Q: What does r²SCAN+rVV10 give for the (100) surface of Hg3In2Ga4S12 in I-4?
A: The IE (semilocal DFT) is 6.74 eV and the semi-local DFT electron affinity (EA) is 4.89 eV.

Task: estimate the r²SCAN+rVV10 result for orthorhombic HfCuTlSe$_3$ (1 0 0) in Cmcm (atoms: as cut).
Answer: IE (semilocal DFT) 4.28 eV and semi-local DFT electron affinity (EA) 3.58 eV

Task: estimate the r²SCAN+rVV10 result for tetragonal Al$_2$CdTe$_4$ (1 0 3) in I$\bar{4}$2m.
Answer: IE (semilocal DFT) 5.71 eV and semi-local DFT electron affinity (EA) 3.82 eV

Q: What does r²SCAN+rVV10 give for orthorhombic TiLi$_4$S$_4$ (0 0 1) in I222?
A: The IE (semilocal DFT) is 5.51 eV and the semi-local DFT electron affinity (EA) is 2.78 eV.

Q: What does r²SCAN+rVV10 give for orthorhombic AlCuSiSe$_4$ (0 0 1) in P222?
A: The IE (semilocal DFT) is 4.97 eV and the semi-local DFT electron affinity (EA) is 3.63 eV.

Q: What does r²SCAN+rVV10 give for tetragonal In$_2$MgTe$_2$O$_{10}$ (1 1 0) in P4$_2$/mnm?
A: The IE (semilocal DFT) is 8.59 eV and the semi-local DFT electron affinity (EA) is 6.78 eV.

Q: What does r²SCAN+rVV10 give for sulvanite-type copper tantalum telluride (1 1 0)?
A: The IE (semilocal DFT) is 4.55 eV and the semi-local DFT electron affinity (EA) is 3.35 eV.

Q: What does r²SCAN+rVV10 give for tetragonal Hg$_2$GeS$_4$ (0 0 1) in I$\bar{4}$?
A: The IE (semilocal DFT) is 6.13 eV and the semi-local DFT electron affinity (EA) is 4.74 eV.

Q: What does r²SCAN+rVV10 give for the (11-20) surface of Zn3SbI3 in R3m?
A: The IE (semilocal DFT) is 5.12 eV and the semi-local DFT electron affinity (EA) is 3.45 eV.

Task: estimate the r²SCAN+rVV10 result for monoclinic CdBF$_4$I (0 0 1) in C2 (atoms: as cut, against: CdTe).
Answer: IE (semilocal DFT) 7.33 eV and semi-local DFT electron affinity (EA) 4.16 eV

Q: What does r²SCAN+rVV10 give for the (110) surface of MgGe14MoO32 in Cmmm?
A: The IE (semilocal DFT) is 8.38 eV and the semi-local DFT electron affinity (EA) is 6.42 eV.

Task: estimate the r²SCAN+rVV10 result for rhombohedral lithium iodate (0001) in R$\bar{3}$.
Answer: IE (semilocal DFT) 4.88 eV and semi-local DFT electron affinity (EA) 1.17 eV

Q: What does r²SCAN+rVV10 give for orthorhombic CuTl$_2$PS$_4$ (0 1 0) in C222?
A: The IE (semilocal DFT) is 3.97 eV and the semi-local DFT electron affinity (EA) is 2.85 eV.

Task: estimate the r²SCAN+rVV10 result for the (010) surface of TlGaSi3As4 in C2/m.
Answer: IE (semilocal DFT) 4.61 eV and semi-local DFT electron affinity (EA) 4.06 eV

Task: estimate the r²SCAN+rVV10 result for monoclinic Pb$_2$TlO$_2$Br (1 0 0) in P2$_1$/m.
Answer: IE (semilocal DFT) 4.63 eV and semi-local DFT electron affinity (EA) 2.88 eV

Task: estimate the r²SCAN+rVV10 result for orthorhombic germanium(II) oxide (1 0 0) in Pnma (against: water).
Answer: IE (semilocal DFT) 5.00 eV and semi-local DFT electron affinity (EA) 3.48 eV

Task: estimate the r²SCAN+rVV10 result for rhombohedral YTlS$_2$ (10$\bar{1}$4) in R$\bar{3}$m.
Answer: IE (semilocal DFT) 4.35 eV and semi-local DFT electron affinity (EA) 2.62 eV

Q: What does DFT (r2SCAN) give for rhombohedral CaNaSb$_3$O$_9$ (0001) in R$\bar{3}$?
A: The IE (semilocal DFT) is 5.55 eV and the semi-local DFT electron affinity (EA) is 1.90 eV.

Q: What does r²SCAN+rVV10 give for CdI2-type germanium diiodide (0001)?
A: The IE (semilocal DFT) is 5.67 eV and the semi-local DFT electron affinity (EA) is 3.56 eV.

Q: What does r²SCAN+rVV10 give for chalcopyrite-type ZGP (1 1 0)?
A: The IE (semilocal DFT) is 5.42 eV and the semi-local DFT electron affinity (EA) is 4.04 eV.
Experiment gives ZnGeP2 (I-42d) an electron affinity of 3.5 eV.

Task: estimate the r²SCAN+rVV10 result for the (0001) surface of GaAlS3 in R-3m.
Answer: IE (semilocal DFT) 7.46 eV and semi-local DFT electron affinity (EA) 5.43 eV

Q: What does r²SCAN+rVV10 give for monoclinic InBiP$_2$S$_6$ (1 0 $\bar{1}$) in P2$_1$?
A: The IE (semilocal DFT) is 5.52 eV and the semi-local DFT electron affinity (EA) is 3.91 eV.

Q: What does r²SCAN+rVV10 give for tetragonal InZn$_2$LiO$_4$ (1 0 2) in I$\bar{4}$?
A: The IE (semilocal DFT) is 6.26 eV and the semi-local DFT electron affinity (EA) is 4.77 eV.

Task: estimate the r²SCAN+rVV10 result for the (11-20) surface of Be4TeSe3 in R3m (against: water).
Answer: IE (semilocal DFT) 5.06 eV and semi-local DFT electron affinity (EA) 2.88 eV